PBEsol gives Be1 Ta1 (space group Cmcm, no. 63) an electron-phonon coupling parameter of 0.589 and an electronic mean free path ℓ at 300 K of 3.607 nm.